Crystal, Symmetry, System, Theory, Remark, Result
reaction Ru(chd)(CO)3* → Ru(chd)(CO)2* + CO* on Al-terminated RuAl(100) precovered with 14.9 Al per nm², -, "1.61 nm² cell, chd: 1,3-cyclohexadiene", harmonic transition-state theory on rev-vdW-DF2, "this method missed its lab check on clean surfaces' barriers; the surface itself rearranges; the saddle has no imaginary mode on a rigid slab; the layer is metastable; may be too fast, as any rise to the separated fragments isn't counted", log10 kf(200 °C) in s⁻¹ 12.0; log10 kf(300 °C) in s⁻¹ 12.0; log10 kf(400 °C) in s⁻¹ 12.0
zincblende InAs, -, "vanadium on the In site, neutral, 2 unpaired electrons, 1e20 defects/cm³, 300 K, relaxation-time approximation", r2SCAN + T-matrix and Boltzmann transport, this method missed its lab check; leaves out scattering by the defect's spin or reorientation; the host's gap nearly or wholly closes in this functional, frequency below which phonons carry 50% of the heat 1.0 THz; cutoff phonon mean free path for 50% accumulation of κ_lat 370 nm
TiSi, Pnma, "Sn migration by the vacancy mechanism, on Si's site, paired with a vacancy of Si, axes b < c < a", optB86b-vdW on r2SCAN geometries, not checked against measurements; activation energies built on it missed their lab check, energy barrier for migration parallel to [100] 3.40 eV; upper-bound activation energy for migration in three dimensions 3.60 eV; energy of the highest solute–vacancy exchange transition state above the lowest-energy solute–vacancy pair 2.73 eV
atomic Rh adsorbed on Si-terminated MnP-type RhSi(011) (axes b < a < c) precovered with 15.2 Si per nm², -, 1.58 nm² cell, r2SCAN+rVV10//rev-vdW-DF2, the same calculation in rev-vdW-DF2 missed its lab check on clean surfaces, "formation energy relative to the Rh bulk phase -0.72 eV; E_ads − E_ads(clean surface), positive if weaker -1.49 eV"
"*Ir(CH2CHCH2)(CO)3 → *Ir(CH2CCH2)(CO)3 + *H on NH*-precovered Ir(211), 7.7 NH* nm⁻²", -, 1.82 nm² cell, harmonic transition-state theory on rev-vdW-DF2, "this method missed its lab check on clean surfaces' barriers; the barrier may be far too high, as the path may not begin at the reactant's lowest pose; may be too fast, as any rise to the separated fragments isn't counted", "log10(reaction probability per collision from the gas) at 300 °C, site blocking by the layer ignored 0.0"
gaseous RhCp, -, name: (cyclopentadienyl)rhodium, binary-encounter-Bethe (BEB) theory on G0W0 levels//ωB97X-D3(BJ), not checked against measurements, electron-impact TICS at 8 eV 0.404 Å²; electron-impact TICS at 10 eV 1.73 Å²; electron-impact TICS at 12 eV 3.34 Å²; electron-impact TICS at 15 eV 5.99 Å²; electron-impact TICS at 20 eV 10.2 Å²; electron-impact TICS at 30 eV 15.8 Å²
4H-SiC, P6_3mc, "Re on the Si site, 4H polytype, charge +1, spin 1, on the quasi-cubic site of Si, about C3v symmetry, nucleus: C with 4 Si at 1.88 Å, 4.82 Å from the atom with the most spin, mean of 3 alike", HSE06 hybrid DFT, -, principal ¹³C hyperfine coupling constant of smallest magnitude 1.07 MHz; ¹³C hyperfine tensor eigenvalue with the second-largest absolute value 1.08 MHz; largest-magnitude principal component of the carbon-13 HFC tensor 2.28 MHz; part of the ¹³C hyperfine constant a_iso due to core-electron spin polarization -0.23 MHz
aqueous cleavage of the Hf-O bond of Hf(OH)3-OZr(OH)3 (a cluster model of doped or mixed HfO2) by acid hydrolysis with H3O⁺, -, "3 further explicit waters, etchant at 1 mol/L, hydrolysis", r2SCAN-D4/SMD//B3LYP-D4, "this method missed its lab check; includes the metal's uptake of water; the metal may hold too few waters; forms with a further bridge, which can be much lower, were left out", "ΔGRC relative to isolated reactants (T = 25 °C) -115.3 kJ/mol; ΔG‡ (Hf–O cleavage, 25 °C, vs. separated reactants) -57.1 kJ/mol"
cyclo[CH(CH3)CH2CH2CH2CH2] on the Al-terminated (110) surface of D0₂₃ ZrAl3, -, -, rev-vdW-DF2, this method missed its lab check, adsorption energy (negative values indicate binding) -0.49 eV; formation energy ΔEf with respect to gaseous CH4 and H2 3.51 eV
borophosphosilicate glass with three B and two P to 14 Si (modelled as Si28B6P4O75), -, "reaction P-O + H2S → P-SH + H-O of one molecule with one P-O bond, at one 1.59 Å bond picked as typical, with the attacked P bonded to 4 O, and the leaving O to 1 P and 1 Si at an angle of 129° to the bond", rev-vdW-DF2 on r2SCAN+rVV10 geometries, the same calculation in r2SCAN+rVV10 missed its lab check on reaction energies; the glass is a bond-switching model, "ΔrE relative to the infinitely separated molecule and glass, negative if exoergic 0.55 eV"
wurtzite GaN, P63mc, "Pd on Ga's site, charge -1, spin 1, about Cs symmetry, nucleus: Ga with 4 N at 1.95 to 1.96 Å, 5.13 Å from the atom with the most spin", DD-PBE0 on HSE06 geometries, -, e²qQ/h for ⁶⁹Ga 0.44 MHz; net unpaired spin inside the atomic Voronoi polyhedron 0.003 electrons
oxygen vacancy near the SiO2/Si(001) interface, -, "0.1 Å into the Si from interface 1, total charge 0, reaction: Si-Si + HF → Si-F + H-Si", HISS, one path at one site in one model; not checked against measurements, "energy barrier from the initial state to the transition state 1.67 eV; activation energy for the reverse reaction, Ea,r 2.24 eV; energy difference between final and initial states, E_f − Ei -0.57 eV"
reaction MoCp2Cl2(g) + 5/4 (CH3)2NNH2(g) → Mo(s) + 7/4 CpH(g) + 5/4 CH3NCH2(g) + 5/4 HCN(g) + 2 HCl(g), -, -, RPBE//rev-vdW-DF2, "this method missed its lab check, putting depositions too far uphill", "electronic energy change of the reaction, ΔE 2.07 eV; ΔrG at 200 °C, pi = 1 bar for every gas -1.56 eV; ΔrG at 300 °C, pi = 1 bar for every gas -2.21 eV; ΔrG at 400 °C, pi = 1 bar for every gas -2.86 eV"
O_i in a-In-Zn-O (In:Zn = 1:1), -, -, HISS, a learned potential made the glass; not checked against measurements; it may sooner change its charge at most sites; a lower hop is often missed; the sites that gave a value needn't be typical, "standard deviation over sites of the lowest single-hop barrier (charge -2, the spare oxide ion moves on) 0.34 eV"
solid C15H30N3O6Sb (SMILES CCN(CC)C(=O)[O][Sb]([O]C(=O)N(CC)CC)[O]C(=O)N(CC)CC), -, "molecular crystal, space group R-3, 2 formula units per primitive cell", r2SCAN+rVV10//rev-vdW-DF2, the same calculation in rev-vdW-DF2 missed its lab check on differences between like compounds, subl. enthalpy (298 K) 188.6 kJ/mol
"In-Ga-Zn oxide (amorphous, 2:3:1 metal atomic ratio)", -, "Ga atom (neighbours O at 1.86, 1.91, 1.94 and 2.26 Å; H at 1.68 Å; nearest metal Zn at 3.02 Å; 1.68 Å from the defect) at an O vacancy with one H 5.5 Å away (charge +1; as H on metal; the missing O was bonded to 1 In and 2 Ga; the metals nearest to the vacant site are Ga at 1.8 Å, Ga at 2.1 Å, In at 2.3 Å, Ga at 2.8 Å and Ga at 3.3 Å)", r2SCAN meta-GGA, "not checked against measurements; a learned potential made the glass; without the cell's charged background, about 0.2 eV higher per unit of positive charge; with the core hole its sign may differ", "Ga 1s binding energy shift without final-state effects, relative to the Ga average in the defect-free film 0.66 eV; initial-state Ga 1s core-level binding energy shift relative to the same atom in the defect-free structure 0.28 eV"
alpha-Al2O3, R-3c, "Y on Al's site next to a vacancy of O, charge -1, spin 1/2, about C1 symmetry, nucleus: Al with 5 O at 1.88 to 2.07 Å, 2.87 Å from the atom with the most spin", DD-PBE0 on HSE06 geometries, the isotropic part lacks core polarization, ²⁷Al isotropic hyperfine coupling constant 422 MHz; b(²⁷Al) = (A∥ − A_iso)/2 15.4 MHz
wurtzite BeO, P63mc, "interstitial Cr, with the pure elements as reservoirs", r2SCAN with HSE06 band edges, a lower state may be missing; an unsure finite-size correction; not checked against measurements, formation energy ΔEf with the Fermi level at the center of the bandgap 9.54 eV; favored charge state for the Fermi level at the gap center 2 e
"In-Ga-Zn oxide (amorphous, 10:1:1 metal atomic ratio)", -, hydroxyl's O at interstitial H (charge +1), r2SCAN meta-GGA, such values missed their lab check; a learned potential made the glass; some sites aren't minima in HSE06; some sites include a lasting rearrangement of the glass, mean magnitude of the nuclear quadrupole coupling constant C_Q of ¹⁷O over the 13 sites bonded to 3 In 5.33 MHz
gaseous GeMe3(acac), -, name: (acetylacetonato)trimethylgermane, G0W0@ωB97X-D3(BJ)//ωB97X-D3(BJ), -, "electron binding energy of occupied level 13, numbered downward from the highest with degenerate levels taken together 14.3 eV; electron binding energy of occupied level 14, numbered downward from the highest with degenerate levels taken together 14.6 eV; electron binding energy of occupied level 15, numbered downward from the highest with degenerate levels taken together 15.0 eV; electron binding energy of occupied level 16, numbered downward from the highest with degenerate levels taken together 15.4 eV; electron binding energy of occupied level 17, numbered downward from the highest with degenerate levels taken together 16.1 eV; electron binding energy of occupied level 18, numbered downward from the highest with degenerate levels taken together 18.2 eV"
gas-phase protolysis Rh(acac)(cod) + HN(CH3)2 → Rh(N(CH3)2)(cod) + Hacac, -, "Hacac: acetylacetone (enol), acac: acetylacetonate, cod: 1,5-cyclooctadiene", collision-limit rate theory on r2SCAN-D4//ωB97X-D3(BJ), "the same calculation in ωB97M-V missed its lab check on rates; no saddle was found, and the real rate may be far lower", "log10 k∞ at 100 °C (upper limit, k∞ in cm³ molecule⁻¹ s⁻¹) -29.2; log10 k∞ at 200 °C (upper limit, k∞ in cm³ molecule⁻¹ s⁻¹) -24.7; log10 k∞ at 300 °C (upper limit, k∞ in cm³ molecule⁻¹ s⁻¹) -21.8; log10 k∞ at 400 °C (upper limit, k∞ in cm³ molecule⁻¹ s⁻¹) -19.7"
polar o-Hf0.75Zr0.25O2 with 3.12% of the cations replaced by Ti, -, "stress-free, one quasi-random Hf23Zr8TiO64 cell, single domain, axis 1 the long one and 3 along the polarization as counted from fluorite", GGA-PBEsol, not checked against measurements, e33 piezoelectric coefficient -1.47 C/m2; e31 piezoelectric coefficient -1.84 C/m2; e32 piezoelectric coefficient -1.64 C/m2; e15 piezoelectric coefficient -0.32 C/m2; e24 piezoelectric coefficient 0.72 C/m2
TiSi2, Cmcm, "Ni on the Ti site, rich limits set by the pure elements or spontaneous vacancies, ignoring other compounds", RPBE on r2SCAN geometries, not checked against measurements, "defect formation energy of dissolved Ni, Ti-rich chemical potentials, bulk Ni reference 2.04 eV; defect formation energy of dissolved Ni, Si-rich chemical potentials, bulk Ni reference 0.66 eV"
self-supporting (110)-cut sheet of tetragonal anatase (I41/amd) TiO2 made up of 12 layers of cations, -, with 3 H2O taken up on each face per 25 Å² cell, r2SCAN+rVV10, not checked against measurements; some molecules are loosely bound and turn easily; sensitive to the arrangement of H, "average net cation charge from Bader analysis in cation layer 1, counted from the termination with the higher vacuum level 2.35 e; average net cation charge from Bader analysis in cation layer 2, counted from the termination with the higher vacuum level 2.34 e; average net cation charge from Bader analysis in cation layer 3, counted from the termination with the higher vacuum level 2.36 e; average net cation charge from Bader analysis in cation layer 4, counted from the termination with the higher vacuum level 2.36 e; average net cation charge from Bader analysis in cation layer 5, counted from the termination with the higher vacuum level 2.36 e; average net cation charge from Bader analysis in cation layer 6, counted from the termination with the higher vacuum level 2.36 e"
Ruddlesden-Popper Sr5Ti4O13 with 4 Sr replaced by Pb per 2 formula units, -, "lowest arrangement found, stress-free, space group P-1, the ideal Ruddlesden-Popper cell's axes a ≤ b, single domain at 0 K and fixed strain", GGA-PBEsol, the same calculation in r2SCAN+rVV10 missed its lab check, smallest eigenvalue of the static dielectric tensor 53.3; intermediate principal static relative permittivity 207; static dielectric constant κ along the highest-permittivity principal axis 298
iron adatom on rhenium (0001), -, -, transition-state theory on PBEsol with r2SCAN+rVV10's prefactor, the same calculation in r2SCAN+rVV10 missed its lab check on barriers, single-path hopping rate in the most favorable direction at 25 °C 1.1e+08 s⁻¹; single-path hopping rate in the most favorable direction at 100 °C 8.4e+08 s⁻¹; single-path hopping rate in the most favorable direction at 250 °C 8.4e+09 s⁻¹; single-path hopping rate in the most favorable direction at 400 °C 3e+10 s⁻¹
an extra Ta atom in hydrogenated amorphous silicon nitride (SiN:H) with 20% H, -, "charge +2, Fermi level at mid-gap, mean over cells' lowest sites", DD-PBE0 on r2SCAN geometries, not checked against measurements; the glass is a bond-switching model; the glass settled further in some cells, E_sol (ref. free Ta atom) -4.59 eV
In0.5Ga0.5As(110) (clean surface), -, "O atom (bonded to Ru, and to Ga and In of the surface) of intact adsorbed RuO4, coverage 0.69 per nm²", r2SCAN on r2SCAN+rVV10 geometries, "the alloy is an ordered stand-in; a bond of the surface opens; less sure, as electrons probably drifted into a level that the hole pulls down", "final-state Bader charge of O, including the core-hole charge -0.72 e; adsorbate Bader electron gain in the core-hole state (overstates charge transfer) 0.56"
a shorted capacitor of wurtzite Al0.67Sc0.33N (0001) between Au(001) electrodes, -, "8 cation planes thick, ordered alloy with zigzag chains of the rarer cation, fcc Au strained to fit the film, abrupt single-domain model", r2SCAN+rVV10, not checked against measurements, internal electric field along the film normal (positive along the polarization) -3.5 MV/cm
Ta2N, P-3m1, "freestanding 1.02-nm-diameter nanowire oriented along the [0001] direction, 30 atoms per repeat, as Ta20N10, 300 K, current along the wire", r2SCAN meta-GGA, "not checked against measurements; magnetic here, unlike the bulk, perhaps spuriously; functionals differ widely on its moments", Sharvin conductance 3.84 G₀; ballistic conductance per unit area 0.363 ×10¹⁵ S/m²; ballistic conductance per area normalized to the bulk value 0.393; conductivity relative to bulk at the same constant relaxation time 0.0972; ratio of majority-spin to total ballistic conductance 48 %
a-InGaZnO4 (cooling rate 3 K/ps), -, "In atom (neighbours O at 2.04, 2.14, 2.28, 2.41 and 2.58 Å; H at 1.78 Å; nearest metal In at 3.14 Å; 1.78 Å from the defect) at an O vacancy with one H 3.6 Å away (charge -1; as H on metal; the missing O was bonded to 2 In and 1 Zn; the metals nearest to the vacant site are Zn at 1.4 Å, Ga at 1.5 Å, In at 2.4 Å, Zn at 2.9 Å and Zn at 3.5 Å)", HSE06 on r2SCAN geometries, "such values missed their lab check, which had only other elements; a learned potential made the glass; metals trap two of the electrons, and in HSE06 such forms are almost never as stable as charge +1", C_Q(¹¹⁵In) -340 MHz; quadrupole asymmetry parameter η 0.82
substitutional Mn at a site 5.4 Å below the Cu(100) surface, -, -, rev-vdW-DF2, this method missed its lab check on pure metals, substitution energy relative to an isolated Mn atom and bulk Cu -3.45 eV